Calculated properties

According to r²SCAN, the (011) surface plane of calcium gadolinium oxide CaGd₄O₇ (P1̄) has a γ_surf of 1.05 J/m2. At the r2SCAN+U level, the copper niobium oxide CuNbO₃ (C2/m) shows a crystal density of 4.94 g cm⁻³ and an energy relative to competing phases of 23 meV atom⁻¹. According to PET-MAD, anharmonic (SCPH), static frequency at 300 K, on a structure that the potential relaxed and DFT didn't, the scandium tungsten carbide ScWC₂ (R3̄m) (temperature: 300) has a static SCPH frequency of the lowest zone-center optical mode at 300 K using an MLIP of 133 cm⁻¹. At the HSE06 level, C₂KO₆Sc (R3̄) shows a calculated minimum vertical gap between the valence and conduction bands of 5.80 eV. According to r²SCAN, CuNaNiO₄Sn (P2/m) has a shear modulus of 57 GPa and an E-modulus of 149 GPa. According to r2SCAN+rVV10, Cu₃Se₂TaTe₂ (Cmm2) has a ΔEf of -0.43 eV/atom. At the r²SCAN level, intermetallic LaIn₄ (Imma) shows a K0 of 54 GPa. According to HSE06+D3, ordered MoTe₀.₅Se₁.₅ (P3m1) has a V/N of 19.8 Å3/atom.